Simulation summary

Within r²SCAN+U+rVV10 shifted to the HSE06 gap, Fe(OH)Br (space group C2/m) is found to have a RI at 589 nm (16° from the c axis) of 1.95, an index of refraction at 36° to the a-axis for a wavelength of 589 nm of 1.97 and a refractive index along the b axis at 589 nm of 1.98. Within DFT-r2SCAN, Zn6AgCu (space group #25) is found to have a real part of the dielectric function at 633 nm of 1.7 and an imaginary part of the dielectric constant at a wavelength of 633 nm of 25. Within DFT-r2SCAN, IrPuKO6 (space group #12) is found to have a μ0M of 0.066 T and a spin polarisation P(EF) of 50 %. USb2 (space group #129) was studied in r²SCAN+rVV10, where its Sb–Sb nearest-neighbor distance equals 3.05 Å and its dNN(U–Sb) equals 3.13 Å. Within r²SCAN+rVV10 shifted to the HSE06 gap, SrCs2Br2Cl2 (space group #139) is found to have an ordinary refractive index at 589 nm of 1.65 and a refractive index along the c axis at 589 nm of 1.66. Within DFT-r2SCAN, MgRhSn4 (space group I4/mcm) is found to have a dNN(Rh–Sn) of 2.86 Å and a dNN(Mg–Rh) of 2.92 Å. TaRbFr2Po4 (space group #121) was studied in r²SCAN+rVV10, where its electron effective mass in the ab plane equals 0.86 m₀ and its me* along c equals 0.96 m₀. 2H-NbSe2 (space group P63/mmc) was studied in r²SCAN+rVV10, where its Fermi-level DOS projected onto Nb 4d orbitals (per eV per Nb atom) equals 0.61 and its Fermi-level DOS projected onto Se 4p orbitals (per eV per Se atom) equals 0.089. Ti2V2Pd (space group I4/mmm) was studied in DFT-r2SCAN, where its imaginary part of the interband dielectric function at 0.5 eV equals 97, its imaginary part of the interband dielectric function at 0.75 eV equals 71, its imaginary part of the interband dielectric function at 1 eV equals 52, its imaginary part of the interband dielectric function at 1.25 eV equals 41, its imaginary part of the interband dielectric function at 1.5 eV equals 41 and its imaginary part of the interband dielectric function at 2 eV equals 26. CdNa2OTe (space group #123) was studied in DFT-r2SCAN, where its average partial charge on sodium by Bader partitioning equals 0.84 e, its average partial charge on cadmium by Bader partitioning equals 0.91 e, its average partial charge on oxygen by Bader partitioning equals -1.36 e and its average partial charge on tellurium by Bader partitioning equals -1.23 e. Mo2AgSbO8 (space group #82) was studied in DFT-r2SCAN, where its electron effective mass in the ab plane equals 1.1 m₀ and its me* along c equals 50 m₀. Al2Fr2Sb2O7 (space group #164) was studied in DFT-r2SCAN, where its electron effective mass in the ab plane equals 0.65 m₀ and its me* along c equals 1.7 m₀.